First-principles data

formula  case  method  remark  result
an N vacancy near the interface of SiO2 on the polar faces of GaN  0.7 Å into the GaN from interface 2, the N face, (000-1), of GaN against SiO2, at a site bonded to 3 Ga + 1 Si  r2SCAN  one site in one model; one charge is only metastable; the defect moves or rebonds away from this site; the same calculation in HSE06 missed its lab check  thermodynamic charge transition level ε(+2/+1) referenced to the GaN valence band maximum -0.19 eV; thermodynamic charge transition level ε(+1/0) referenced to the GaN valence band maximum 3.72 eV; thermodynamic charge transition level ε(+1/-1) referenced to the GaN valence band maximum 3.02 eV
V_Ga close to the coherent Al₀.₂₅Ga₀.₇₅N/GaN(0001) heterointerface, Al₀.₂₅Ga₀.₇₅N strained to GaN  1.0 Å into the Al0.25Ga0.75N from interface 2, the N face, (000-1), of GaN against Al0.25Ga0.75N, at a site bonded to 4 N  HSE06  one site in one model; a metastable level; the defect moves or rebonds away from this site; a broken-symmetry spin state; this method missed its lab check  thermodynamic charge transition level ε(+2/+1) referenced to the GaN valence band maximum 0.61 eV; EC − Et (+2/+1, GaN) 2.60 eV; thermodynamic charge transition level ε(+2/+1) referenced to the Al₀.₂₅Ga₀.₇₅N valence band maximum 0.83 eV; EC − Et (+2/+1, Al₀.₂₅Ga₀.₇₅N) 2.89 eV
an N vacancy near the interface of Si3N4 on GaN(1-100)  5.2 Å into the amorphous Si3N4 from interface 2, at a site bonded to 3 Si  HISS  one site in one model; a metastable level in HSE06; its rebonding leaves an atom further out short of a bond; the same calculation in HSE06 missed its lab check  thermodynamic charge transition level ε(+3/+2) referenced to the GaN valence band maximum 3.20 eV; thermodynamic charge transition level ε(+2/+1) referenced to the GaN valence band maximum 2.87 eV
oxygen vacancy near the Al₂O₃/GaN(0001) interface  2.7 Å into the amorphous Al2O3 from interface 1, the Ga face, (0001), of GaN against Al2O3  TASK  one site in one model; one charge is only metastable; includes a wider rearrangement of the stack; the carrier is trapped on other atoms nearby; a lower structure may be missing; the same calculation in HSE06 missed its lab check  thermodynamic charge transition level ε(+2/+1) referenced to the GaN valence band maximum 3.45 eV
a Ga vacancy near the interface of pseudomorphic Al0.5Ga0.5N on GaN(0001)  6.2 Å into the GaN from interface 1, the Ga face, (0001), of GaN against Al0.5Ga0.5N, at a site bonded to 4 N  TASK  one site in one model; a metastable level in HSE06; the defect moves or rebonds away from this site; the same calculation in HSE06 missed its lab check  thermodynamic charge transition level ε(+3/+2) referenced to the GaN valence band maximum 0.45 eV
V_Ga near the interface of Al₂SiO₅ with the (0001) face of GaN  6.1 Å into the GaN from interface 1, the Ga face, (0001), of GaN against Al2SiO5, at a site bonded to 4 N  HSE06  one site in one model; a metastable level; the defect moves or rebonds away from this site; a broken-symmetry spin state; this method missed its lab check  thermodynamic charge transition level ε(+2/+1) referenced to the GaN valence band maximum 0.97 eV; EC − Et (+2/+1, GaN) 2.24 eV; thermodynamic charge-state transition energy (+2/+1) measured from the valence band top of amorphous Al₂SiO₅ 1.75 eV; depth of the (+2/+1) defect level below the conduction band edge of amorphous Al₂SiO₅ 3.96 eV
an O vacancy with added 2 H near the interface of HfO2 on GaN(0001)  0.8 Å into the amorphous HfO2 from interface 1, the Ga face, (0001), of GaN against HfO2  r2SCAN  one site in one model; one charge is only metastable; the passivant doesn't stay bonded at the defect; the same calculation in HSE06 missed its lab check  thermodynamic charge transition level ε(+2/+1) referenced to the GaN valence band maximum 4.09 eV